transition state for gas-phase ligand exchange between HfF4 and SiH2Cl2 to give HfClF3 and SiH2ClF, on the S = 0 spin surface
functional: ωB97X-D3(BJ)
length of the developing silicon–fluorine bond: 1.80 angstrom
Mayer's bond order for the nascent silicon-fluorine bond: 0.61

product complex that precedes separation into MoOClF3 and SiF(OSiH3)3 in the vapor-phase MoOF4 + SiCl(OSiH3)3 reaction, singlet; second reactant: a molecular model of a chloride; surface modeled: silica
functional: ωB97X-D3(BJ)
Si-F bond distance (bond that forms during the reaction): 1.63 angstrom
Mayer bond order (MBO) of the Si–F bond created during the reaction: 0.93

gas-phase proton-transfer reaction SiF4 + N2H4 → SiF3NHNH2 + HF
functional: ωB97X-D3(BJ)
R_Si–F (reacting bond in reactant 1): 1.57 angstrom
Mayer bond index for the Si-F bond that reacts in the first reactant: 1.20
net charge on the Si atom in reactant 1 by Hirshfeld partitioning: 0.69 e
bond distance d(H–N) (reactant 2, reacting bond): 1.02 angstrom
Mayer bond order of the reacting H-N bond in the second reactant: 0.99

activated complex in the gas-phase reaction between MoF6 and cyclic CH2SiH2CH2SiH2 yielding Mo(CH2SiH2CH2SiH2F)F5, singlet path; second reactant: a molecular model of a carbosilane ring of two Si; surface modeled: a low-k organosilicate
functional: ωB97X-D3(BJ)
length of the developing silicon–fluorine bond: 2.10 angstrom
Mayer's bond order for the nascent silicon-fluorine bond: 0.31

exit-channel complex of the gas-phase HfF4 + Si2H6 → HfHF3 + SiH3SiH2F ligand exchange, spin singlet
functional: ωB97X-D3(BJ)
Si-F bond distance (bond that forms during the reaction): 1.68 angstrom
Mayer bond order (MBO) of the Si–F bond created during the reaction: 0.82

gaseous SiFCl2⁻, singlet, anion of: dichlorofluorosilyl radical
functional: ωB97X-D3(BJ)
interatomic distance d(Si-F): 1.657 angstrom
centre-to-ligand Si–Cl distance: 2.213 angstrom
angle subtended at Si by two Cl atoms: 97 deg
Cl–Si–F angle: 97 deg

gaseous SiF3(OSiH3)
functional: PBE0-D3(BJ)
Si-F internuclear separation (center-ligand): 1.570 angstrom
Si-O internuclear separation (center-ligand): 1.584 angstrom
q_IAO of the central Si: 2.08 e
q(Si) of the central atom from Bader analysis: 3.34 e

gas-phase silyl group transfer between SiF4 and Si2H6 producing SiH3SiF3 and SiH3F
functional: ωB97X-D3(BJ)
R_Si–F (reacting bond in reactant 1): 1.57 angstrom
Mayer bond index for the Si-F bond that reacts in the first reactant: 1.20
net charge on the Si atom in reactant 1 by Hirshfeld partitioning: 0.69 e
reacting Si–Si bond distance in reactant 2: 2.33 angstrom
Mayer bond order of the reactive silicon–silicon bond in reactant 2: 0.95
Si Hirshfeld charge (reaction site, second reactant): 0.2 e

the transition state of the gas-phase reaction MoOF4 + cyclo[OSiH2OSiH2OSiH2] → MoO(OSiH2OSiH2OSiH2F)F3, singlet path; second reactant: a molecular model of a siloxane ring of three Si; surface modeled: silica
functional: ωB97X-V
length of the developing silicon–fluorine bond: 1.79 angstrom
Mayer's bond order for the nascent silicon-fluorine bond: 0.62

gaseous SiF3(SH)⁺, doublet, cation of: trifluoro(sulfanyl)silane
functional: ωB97X-D3(BJ)
centre-to-ligand Si–F distance: 1.549 angstrom
interatomic distance d(Si-S): 2.258 angstrom
angle subtended at Si by two F atoms: 115 deg
F–Si–S angle: 103 deg

gaseous SiF3(NH2)⁺, doublet, cation of: aminotrifluorosilane
functional: ωB97X-D3(BJ)
centre-to-ligand Si–F distance: 1.547 angstrom
interatomic distance d(Si-N): 1.850 angstrom
angle subtended at Si by two F atoms: 115 deg
F–Si–N angle: 103 deg

intermediate minimum on the potential energy surface for the gas-phase ligand exchange HfF4 + SiH2Cl2 → HfHF3 + SiHCl2F, singlet, with both the reactant and the product bonds
functional: ωB97X-D3(BJ)
Si-F bond distance (bond that forms during the reaction): 1.68 angstrom
Mayer bond order (MBO) of the Si–F bond created during the reaction: 0.87

the first transition state in the aqueous cleavage of the Si-F bond of Si(OSiH3)(OH)2-F (a cluster model of fluorinated SiO2) by water (helped by HF), 3 further explicit waters, etchant at 1 mol/L, associative path; at this point: Si-O forms and H transfer
functional: B3LYP-D4/C-PCM
Si(central)–F(leaving) bond length: 1.697 angstrom
magnitude of the imaginary vibrational frequency: 573 cm⁻¹
r(Si–O, forming): 1.934 angstrom
∠(incoming group···central atom–leaving group): 179 deg

third transition state in the aqueous cleavage of the Si-F bond of Si(OSiH3)(OH)2-F (a cluster model of fluorinated SiO2) by water, 3 further explicit waters, in pure water, associative path; at this point: Si-F breaks
functional: B3LYP-D4/C-PCM
Si(central)–F(leaving) bond length: 2.302 angstrom
magnitude of the imaginary vibrational frequency: 203 cm⁻¹

gaseous SiF2(OEt), name: ethoxodifluorosilicon
functional: ωB97X-D3(BJ)
centre-to-ligand Si–F distance: 1.593 angstrom
interatomic distance d(Si-O): 1.622 angstrom
angle subtended at Si by two F atoms: 107 deg
smallest ∠(F–Si–O): 107 deg
maximum F–Si–O valence angle: 110 deg

MoOF4···SiH(NH2)3 reactant complex on the gas-phase pathway to MoH(O)F3 + SiF(NH2)3, singlet; second reactant: a molecular model of a hydride on nitride; surface modeled: silicon nitride
functional: ωB97X-D3(BJ)
Si-F bond distance (bond that forms during the reaction): 3.00 angstrom
Mayer bond order (MBO) of the Si–F bond created during the reaction: 0.02

gaseous SiF3(SMe)⁺, doublet, cation of: trifluoro(methanethiolato)silane
functional: ωB97X-D3(BJ)
centre-to-ligand Si–F distance: 1.549 angstrom
interatomic distance d(Si-S): 2.221 angstrom
min ∠F-Si-F: 113 deg
maximum F–Si–F valence angle: 114 deg
smallest ∠(F–Si–S): 104 deg
maximum F–Si–S valence angle: 105 deg

gaseous SiF3(NMe2)⁺, doublet, cation of: (dimethylamino)trifluorosilane
functional: ωB97X-D3(BJ)
centre-to-ligand Si–F distance: 1.554 angstrom
interatomic distance d(Si-N): 1.808 angstrom
min ∠F-Si-F: 113 deg
maximum F–Si–F valence angle: 114 deg
F–Si–N angle: 105 deg

ligand redistribution PtF6(g) + Si2H6(g) → PtHF5(g) + SiH3SiH2F(g)
functional: ωB97X-D3(BJ)
new Si–F bond length in the second product: 1.61 angstrom
MBO(Si–F) for the new bond in the second product: 1.06
q(Si) (Hirshfeld, reaction site, second product): 0.33 e

gaseous SiF(SH)⁻, doublet, anion of: fluoro(sulfanyl)silicon
functional: ωB97X-D3(BJ)
interatomic distance d(Si-F): 1.689 angstrom
interatomic distance d(Si-S): 2.267 angstrom
F–Si–S angle: 99 deg

transition state for the gas-phase silylation reaction TaF5 + Si2Cl6 → Ta(SiCl3)F4 + SiCl3F, on the S = 0 spin surface
functional: ωB97X-D3(BJ)
length of the developing silicon–fluorine bond: 1.71 angstrom
Mayer's bond order for the nascent silicon-fluorine bond: 0.77

gaseous SiFCl3⁺, doublet, cation of: trichlorofluorosilane
functional: ωB97X-D3(BJ)
interatomic distance d(Si-F): 1.549 angstrom
shortest Si–Cl bond length (central atom to ligand): 1.950 angstrom
largest Si–Cl separation between centre and ligand: 2.068 angstrom
min ∠Cl-Si-Cl: 80 deg
maximum Cl–Si–Cl valence angle: 116 deg
smallest ∠(Cl–Si–F): 111 deg

transition state for gas-phase ligand exchange between MoOF4 and Si2H6 to give MoH(O)F3 and SiH3SiH2F, on the S = 0 spin surface
functional: ωB97X-V
length of the developing silicon–fluorine bond: 1.97 angstrom
Mayer's bond order for the nascent silicon-fluorine bond: 0.43

activated complex in the gas-phase reaction between MoOF4 and cyclic CH2SiH2CH2SiH2 yielding MoO(CH2SiH2CH2SiH2F)F3, singlet path; second reactant: a molecular model of a carbosilane ring of two Si; surface modeled: a low-k organosilicate
functional: ωB97X-V
length of the developing silicon–fluorine bond: 1.82 angstrom
Mayer's bond order for the nascent silicon-fluorine bond: 0.58